* SrPb2Br6·5H2O in C2/c, No. 15: r2SCAN shifted to the HSE06 gap direct absorption onset at α = 1 μm⁻¹ 4.63 eV, calculated E_onset − Eg 0.12 eV, direct absorption onset at α = 10 μm⁻¹ 4.75 eV, direct optical absorption coefficient α at λ = 589 nm 0.00 per μm, ideal solar conversion efficiency of a 0.5 micron thick PV cell without phonon-assisted absorption 0.0 %
* C12H12O6P2 in P21/c, No. 14: r2SCAN+rVV10 shifted to the HSE06 gap direct absorption onset at α = 1 μm⁻¹ 4.00 eV, calculated E_onset − Eg 0.17 eV, direct absorption onset at α = 10 μm⁻¹ 4.04 eV, direct optical absorption coefficient α at λ = 589 nm 0.00 per μm, ideal solar conversion efficiency of a 0.5 micron thick PV cell without phonon-assisted absorption 0.0 %
* Sr4MnTiO8 in Cmmm: r2SCAN+U shifted to the HSE06 gap direct absorption onset at α = 1 μm⁻¹ 3.51 eV, calculated E_onset − Eg 0.24 eV, direct absorption onset at α = 10 μm⁻¹ 4.05 eV, direct optical absorption coefficient α at λ = 589 nm 0.00 per μm, ideal solar conversion efficiency of a 0.5 micron thick PV cell without phonon-assisted absorption 1.2 %
* C10H16BrN2S4Sb in P-1: r2SCAN+rVV10 shifted to the HSE06 gap direct absorption onset at α = 1 μm⁻¹ 3.62 eV, calculated E_onset − Eg 0.08 eV, direct absorption onset at α = 10 μm⁻¹ 3.96 eV, direct optical absorption coefficient α at λ = 589 nm 0.00 per μm, ideal solar conversion efficiency of a 0.5 micron thick PV cell without phonon-assisted absorption 0.8 %
* RbAgAl2Cl8 in P-3, No. 147: r2SCAN+rVV10 shifted to the HSE06 gap direct absorption onset at α = 1 μm⁻¹ 6.83 eV, calculated E_onset − Eg 1.49 eV, direct absorption onset at α = 10 μm⁻¹ 7.11 eV, direct optical absorption coefficient α at λ = 589 nm 0.00 per μm, ideal solar conversion efficiency of a 0.5 micron thick PV cell without phonon-assisted absorption 0.0 %
* BaCaZr2O6 in Cmmm, No. 65: r2SCAN shifted to the HSE06 gap direct absorption onset at α = 1 μm⁻¹ 5.12 eV, calculated E_onset − Eg 0.46 eV, direct absorption onset at α = 10 μm⁻¹ 5.61 eV, direct optical absorption coefficient α at λ = 589 nm 0.00 per μm, ideal solar conversion efficiency of a 0.5 micron thick PV cell without phonon-assisted absorption 0.0 %
* Np(PO4)F in C2/m, No. 12: r2SCAN shifted to the HSE06 gap direct absorption onset at α = 1 μm⁻¹ 3.73 eV, calculated E_onset − Eg 0.03 eV, direct absorption onset at α = 10 μm⁻¹ 5.53 eV, direct optical absorption coefficient α at λ = 589 nm 0.00 per μm, ideal solar conversion efficiency of a 0.5 micron thick PV cell without phonon-assisted absorption 0.4 %
* K2TaPN4 in I-4, No. 82: r2SCAN shifted to the HSE06 gap direct absorption onset at α = 1 μm⁻¹ 4.25 eV, calculated E_onset − Eg 0.16 eV, direct absorption onset at α = 10 μm⁻¹ 4.50 eV, direct optical absorption coefficient α at λ = 589 nm 0.00 per μm, ideal solar conversion efficiency of a 0.5 micron thick PV cell without phonon-assisted absorption 0.0 %